Calculations on the (100) tetragonal LiCuIn$_2$Te$_4$ surface (No. 82) with r2SCAN+rVV10 yield a γ$_{surf}$ of 0.7 J/m2. With r²SCAN, we obtain for an interstitial O atom (O$_{i}$) in tetragonal dizirconium silicide (Zr$_2$Si) (No. 140) a binding energy of an extra oxygen atom to the host lattice of 4.36 eV, a relaxation volume Ω$_{rel}$ of an interstitial oxygen atom of 8.5 Å³ and a Δμ$_{tot}$ of the cell upon incorporation of a single O atom of 0.00 μB. With the study of adsorption in HSE06+D4 (starting from r2SCAN's structures), we obtain for the (114) surface of Sr3Cu4Ge4 (Immm) an energy of adsorption of COOH from the D4-corrected HSE06 hybrid functional of -1.65 eV, a ΔE$_{ad}$(COOH) − ΔE$_{ad}$(HCOO) from D4-corrected HSE06 of 1.12 eV and an energy of adsorption of HCOO from the D4-corrected HSE06 hybrid functional of -2.77 eV. With r2SCAN+rVV10, we obtain for FeSe (I4/mmm) a largest local moment of 3.05 μB, a net magnetization of 0.00 T and an energy by which FM order is favored over the best competing order of -336.4 meV per magnetic atom. Calculations on the (100) surface plane of cubic thorium monophosphide (ThP) (No. 225) with PBEsol yield a work function φ of 3.1 eV. With r2SCAN+U, at the ground state's structure, we obtain for cubic Rb$_2$LiYI$_6$ (No. 225) an estimated E$_C$ − E_5d(Ce³⁺) of 0.83 eV. Calculations on YMnGa (Pnma) with r²SCAN yield a volume of 21 Å³/atom. Calculations on Rb5YO4 (Pmmn) with r²SCAN yield an incompressibility of 32 GPa.